DFT results

LaPtGeSi (P21/m), As_{Ge}, 1 out of 8 / HISS / density of states N(E) averaged over approximately E_F ± 0.4 eV 0.259 states/eV per atom
Ni3Au3Te8 (R-3m), Cu substituting for Au (6-fold site), 1 in 6 / DFT-HSE06 / density of states N(E) averaged over approximately E_F ± 0.4 eV 0.505 states/eV per atom
CaTi2O4 (Cmcm), Gd substituting for Ti, 1 in 12 / DFT-PBEsol / density of states N(E) averaged over approximately E_F ± 0.4 eV 0.414 states/eV per atom / spin polarisation in the vicinity of the Fermi level -5.15 % / total spin moment per cell 6.44 Bohr magnetons / largest atomic spin magnetic moment 6.668 Bohr magnetons
Cr3Si-type Mo3Al, Nb_{Al}, 25% Nb doping / MS-PBEl (remark: doubtful: differences from other cells or methods may come from unequal k-meshes, smearings or other settings) / density of states N(E) averaged over approximately E_F ± 0.4 eV 0.531 states/eV per atom
Nb4B2SnP (P-6m2), neutral P vacancy, 32-atom cell / SOGGA / density of states N(E) averaged over approximately E_F ± 0.4 eV 0.444 states/eV per atom
Zr4Co7Ge3Si3 (R3m) / r²SCAN+rVV10 / density of states N(E) averaged over approximately E_F ± 0.4 eV 0.498 states/eV per atom
Zr2Ir3PtSi4 (C222), Hf_{Zr}, 1 out of 6 / r²SCAN-L / density of states N(E) averaged over approximately E_F ± 0.4 eV 0.390 states/eV per atom
Y4Rh3Au (P4/mmm), Hf_{Y} (13-fold site), 1 out of 16 / DFT-HSE06 / density of states N(E) averaged over approximately E_F ± 0.4 eV 0.439 states/eV per atom
CrMn3S6 (R-3) / OFR2 / density of states N(E) averaged over approximately E_F ± 0.4 eV 0.569 states/eV per atom / spin polarisation in the vicinity of the Fermi level -14.23 % / largest atomic spin magnetic moment 2.508 Bohr magnetons
Ag2SnAsSe4 (P1), neutral V_{As}, calculated in a cell of 32 atoms / optB88-vdW (remark: doubtful: the cells may differ in a second way, such as a distortion that only some of them made, so their differences needn't come from the stated change) / density of states N(E) averaged over approximately E_F ± 0.4 eV 0.342 states/eV per atom
Mg2AuAg (P4/mmm), neutral V_{Mg}, calculated in a cell of 32 atoms / DFT-PBEsol / density of states N(E) averaged over approximately E_F ± 0.4 eV 0.284 states/eV per atom
Ca2MgAu4Ga3 (P-4m2) / SOGGA11 / density of states N(E) averaged over approximately E_F ± 0.4 eV 0.460 states/eV per atom
Ti3Ir2NiAl3 (P-62m), neutral Al_{Ti}, calculated in a cell of 27 atoms / OFR2 (remark: doubtful: the average over energy may be far from the value at the Fermi level itself, and can even change the other way) / density of states N(E) averaged over approximately E_F ± 0.4 eV 0.450 states/eV per atom
Mo3C2Si (P63/mmc), Re_{Mo} (6-fold site), 1 out of 24 / DFT-HSE06 / density of states N(E) averaged over approximately E_F ± 0.4 eV 0.529 states/eV per atom
D019 WIr3 (P63/mmc), Nb substituting for W, 1 in 6 / rev-vdW-DF2 / density of states N(E) averaged over approximately E_F ± 0.4 eV 0.529 states/eV per atom
Ca6AuZn5 (C2/m) / vdW-DF-cx / density of states N(E) averaged over approximately E_F ± 0.4 eV 0.619 states/eV per atom